First-principles data

orthorhombic GePtSiTi [#26], (001) biaxial strain, ε = +3% | DFT (PBEsol) (remark: doubtful: it relaxed to a cell whose proportions differ from the given one's by over 8%) | density of states within about 0.2 eV of the Fermi energy 0.670 states/eV per atom | energy relative to the unstrained structure 13.05 meV/atom | mean biaxial stress (tension positive) 4.032 GPa
orthorhombic Ag3Sb [#25] | DFT-LDA | density of states within about 0.2 eV of the Fermi energy 0.273 states/eV per atom | avg. Fermi velocity vF 9.672 10⁵ m/s
tetragonal HfNbO4 [#115], uniaxial strain ε = +1.5% along [100] | r2SCAN meta-GGA | density of states within about 0.2 eV of the Fermi energy 0.663 states/eV per atom
Ti3VSi3Ge [Pm] | DFT (PBEsol) | density of states within about 0.2 eV of the Fermi energy 0.623 states/eV per atom
BePbN2 [P-6m2] | WC (remark: doubtful) | density of states within about 0.2 eV of the Fermi energy 0.269 states/eV per atom
rhombohedral GeHfNZr [#160] | PW91 | density of states within about 0.2 eV of the Fermi energy 0.418 states/eV per atom | avg. Fermi velocity vF 5.977 10⁵ m/s
tetragonal Nb2O6PbSn [#123] | DFT (PBE) | density of states within about 0.2 eV of the Fermi energy 0.410 states/eV per atom
hexagonal Br2MoP2W [#187], at a pressure of 2 GPa | r2SCAN+rVV10 | density of states within about 0.2 eV of the Fermi energy 0.868 states/eV per atom
rhombohedral C2SiTa [#160] | WC | density of states within about 0.2 eV of the Fermi energy 0.387 states/eV per atom | avg. Fermi velocity vF 3.706 10⁵ m/s
tetragonal O2Ru [#136] | DFT (PBEsol) | density of states within about 0.2 eV of the Fermi energy 0.597 states/eV per atom
Na4HgTl3 [P-4m2] | WC (remark: doubtful) | density of states within about 0.2 eV of the Fermi energy 0.261 states/eV per atom
rhombohedral Al3Ni [#166], (0001) biaxial strain, ε = +0.75% | rev-vdW-DF2 | density of states within about 0.2 eV of the Fermi energy 0.316 states/eV per atom
monoclinic C3Hf5Ta2 [#12], at a pressure of 3 GPa | DFT-LDA | density of states within about 0.2 eV of the Fermi energy 0.655 states/eV per atom
monoclinic PdS2SnTe2 [#10] | WC | density of states within about 0.2 eV of the Fermi energy 0.231 states/eV per atom
orthorhombic BCoFe [#46], (001) biaxial strain, ε = -1.5% | DFT-LDA (remark: doubtful) | density of states within about 0.2 eV of the Fermi energy 0.821 states/eV per atom
TaRu [P4/mmm], started as P4/mmm | r2SCAN meta-GGA | density of states within about 0.2 eV of the Fermi energy 0.922 states/eV per atom | avg. Fermi velocity vF 5.111 10⁵ m/s
Cu2ZnGeTe4 [I-42m], +0.8% biaxial strain in the (001) plane | DFT-LDA (remark: doubtful) | density of states within about 0.2 eV of the Fermi energy 0.087 states/eV per atom
cubic Al3In [#221], (111) biaxial strain, ε = -1.5% | DFT-LDA | density of states within about 0.2 eV of the Fermi energy 0.425 states/eV per atom | avg. Fermi velocity vF 12.18 10⁵ m/s | energy relative to the unstrained structure 2.711 meV/atom | mean biaxial stress (tension positive) -1.896 GPa
orthorhombic MnPtTe2 [#44], (001) biaxial strain, ε = +1.2% | DFT (PBE) | density of states within about 0.2 eV of the Fermi energy 0.564 states/eV per atom | spin polarisation in the vicinity of the Fermi level -8.74 % | maximum site-projected spin moment 3.823 μ_B
orthorhombic As2BiCl2Li3 [#42], at a pressure of 3 GPa | MS2 (remark: doubtful) | density of states within about 0.2 eV of the Fermi energy 0.190 states/eV per atom
AlSb [I-4m2] | DFT-LDA | density of states within about 0.2 eV of the Fermi energy 0.375 states/eV per atom | avg. Fermi velocity vF 11.72 10⁵ m/s
LiAg2Sn [Fm-3m], on the lattice of LiPd2Sn | DFT (PBEsol) | density of states within about 0.2 eV of the Fermi energy 0.204 states/eV per atom | avg. Fermi velocity vF 13.09 10⁵ m/s | Hill shear modulus 30.33 GPa | Young's modulus (Voigt–Reuss–Hill average) 85.18 GPa | elastic constant C11 158.8 GPa | elastic constant C12 143.3 GPa
trigonal NbS2 [#164] | PBE+D3(BJ) | density of states within about 0.2 eV of the Fermi energy 0.540 states/eV per atom | avg. Fermi velocity vF 4.851 10⁵ m/s
hexagonal PW [#187] | DFT-LDA | density of states within about 0.2 eV of the Fermi energy 0.370 states/eV per atom | avg. Fermi velocity vF 6.978 10⁵ m/s
trigonal N3NbZr2 [#164] | WC | density of states within about 0.2 eV of the Fermi energy 0.356 states/eV per atom
HfZrV2Si4 [Pmm2], at 5 GPa | DFT (PBEsol) | density of states within about 0.2 eV of the Fermi energy 0.493 states/eV per atom
tetragonal FeGeNi2 [#123] | r2SCAN meta-GGA (remark: not the ground state) | density of states within about 0.2 eV of the Fermi energy 0.602 states/eV per atom | avg. Fermi velocity vF 4.029 10⁵ m/s | spin polarisation in the vicinity of the Fermi level -11.93 % | maximum site-projected spin moment 2.749 μ_B
tetragonal Ge2Ru2Th [#139], uniaxial strain ε = +1.6% along [110] | r2SCAN meta-GGA | density of states within about 0.2 eV of the Fermi energy 0.431 states/eV per atom | energy relative to the unstrained structure 3.567 meV/atom | axial stress under uniaxial loading (tensile positive) 3.939 GPa
tetragonal SiTa [#119] | DFT-LDA | density of states within about 0.2 eV of the Fermi energy 0.500 states/eV per atom | avg. Fermi velocity vF 6.410 10⁵ m/s
orthorhombic Al3As2GaN2 [#42] | vdW-DF-C09 | density of states within about 0.2 eV of the Fermi energy 0.157 states/eV per atom
tetragonal PtTi2Zn [#123] | DFT (PBEsol) | density of states within about 0.2 eV of the Fermi energy 0.976 states/eV per atom | avg. Fermi velocity vF 2.944 10⁵ m/s
O3-LiNiO2, (0001) biaxial strain, ε = +0.75% | DFT (PBE) (remark: doubtful: the average over energy may be far from the value at the Fermi level itself, and can even change the other way) | density of states within about 0.2 eV of the Fermi energy 0.611 states/eV per atom